First-principles data

* MoO(CH3O)3Cl + CH3OH → MoO(CH3O)4 + HCl (gas-phase protonolysis): transition-state theory with Eckart tunneling on r2SCAN-D4//ωB97X-D3(BJ) (remark: the same calculation in ωB97M-V missed its lab check on rates) log10 of the high-pressure-limit rate constant (cm³ molecule⁻¹ s⁻¹) at 100 °C -14.6, log10 of the high-pressure-limit rate constant (cm³ molecule⁻¹ s⁻¹) at 200 °C -14.5, log10 of the high-pressure-limit rate constant (cm³ molecule⁻¹ s⁻¹) at 300 °C -14.6, log10 of the high-pressure-limit rate constant (cm³ molecule⁻¹ s⁻¹) at 400 °C -14.6
* ligand redistribution TaH3Cl2(g) + SiH4(g) → TaH4Cl(g) + SiH3Cl(g): transition-state theory with Eckart tunneling on ωB97M-V//ωB97X-D3(BJ) (remark: not checked against measurements) log10 of the high-pressure-limit rate constant (cm³ molecule⁻¹ s⁻¹) at 100 °C -26.1, log10 of the high-pressure-limit rate constant (cm³ molecule⁻¹ s⁻¹) at 200 °C -23.5, log10 of the high-pressure-limit rate constant (cm³ molecule⁻¹ s⁻¹) at 300 °C -21.9, log10 of the high-pressure-limit rate constant (cm³ molecule⁻¹ s⁻¹) at 400 °C -20.7
* gas-phase reaction of Ir(hfac)(CO) with H2O to give IrH(hfac)(OH)(CO), hfac: hexafluoroacetylacetonate: transition-state theory with Eckart tunneling on PBE0-D3(BJ)//ωB97X-D3(BJ) (remark: the same calculation in ωB97M-V missed its lab check on rates; overstated, as the saddle lies below the reactants; may be far slower at low pressure) log10 of the high-pressure-limit rate constant (cm³ molecule⁻¹ s⁻¹) at 100 °C -9.3, log10 of the high-pressure-limit rate constant (cm³ molecule⁻¹ s⁻¹) at 200 °C -9.3, log10 of the high-pressure-limit rate constant (cm³ molecule⁻¹ s⁻¹) at 300 °C -9.5, log10 of the high-pressure-limit rate constant (cm³ molecule⁻¹ s⁻¹) at 400 °C -9.8
* gas-phase abstraction Ir(acac)(cod) + CH3 → Ir(CH3C(O)CHC(CH2)O)(cod) + CH4, acac: acetylacetonate, cod: 1,5-cyclooctadiene: transition-state theory with Eckart tunneling on PW6B95-D3(BJ)//ωB97X-D3(BJ) (remark: not checked against measurements) log10 of the high-pressure-limit rate constant (cm³ molecule⁻¹ s⁻¹) at 100 °C -16.2, log10 of the high-pressure-limit rate constant (cm³ molecule⁻¹ s⁻¹) at 200 °C -15.6, log10 of the high-pressure-limit rate constant (cm³ molecule⁻¹ s⁻¹) at 300 °C -15.1, log10 of the high-pressure-limit rate constant (cm³ molecule⁻¹ s⁻¹) at 400 °C -14.8